At the MEAM (force field) level, Pt$_{3}$V$_{2}$ (Immm, no. 71) ((100) in-plane biaxial strain of -3%) shows a ΔE vs. the undeformed cell of 44.76 meV per atom and a mean biaxial stress (tension positive) of -11.51 GPa.
According to SevenNet-0 (machine-learned potential), powellite (calcium molybdate) ((001) in-plane biaxial strain of +2%) has a ΔE vs. the undeformed cell of 4.128 meV per atom and a mean biaxial stress (tension positive) of 2.328 GPa.
At the DFT-r2SCAN level, GaIn$_{4}$Au$_{3}$Ba$_{2}$ (P$\bar{4}$m2, no. 115) ((100) in-plane biaxial strain of -1.5%) (remark: doubtful) shows a ΔE vs. the undeformed cell of 3.908 meV per atom.
At the MACE-MPA-0+D3(BJ) (machine-learned potential) level, selenium dioxide (SeO$_{2}$) (Pmc2$_{1}$, no. 26) ((100) biaxial strain, ε$_{∥}$ = +1.5%, ε$_{⊥}$ = 0) shows a ΔE vs. the undeformed cell of 0.979 meV per atom and a mean biaxial stress (tension positive) of 0.670 GPa.
According to PET-OMat-S+D3(BJ) (machine-learned potential), Na2SiSe3 (Cmc21) (-1% biaxial strain in the (001) plane) has a ΔE vs. the undeformed cell of 1.157 meV per atom and a mean biaxial stress (tension positive) of -0.698 GPa.
At the PET-MAD-S 1.6 (machine-learned potential) level, Al$_{3}$GaN$_{2}$As$_{2}$ (Cm, no. 8) ((010) in-plane biaxial strain of -1.5%) shows a ΔE vs. the undeformed cell of 4.714 meV per atom and a mean biaxial stress (tension positive) of -3.200 GPa.
According to DFT (LDA), C$_{2}$Cl$_{4}$N$_{3}$P (Cmcm, no. 63) ((010) in-plane biaxial strain of -0.75%) has a ΔE vs. the undeformed cell of 0.188 meV per atom and a mean biaxial stress (tension positive) of -0.238 GPa.
At the DFT-r2SCAN level, Ag$_{2}$GeTe$_{3}$ (Cmc2$_{1}$, no. 36) ((100) biaxial strain, ε$_{∥}$ = -4.5%, ε$_{⊥}$ = 0) shows a ΔE vs. the undeformed cell of 41.42 meV per atom and a mean biaxial stress (tension positive) of -4.480 GPa.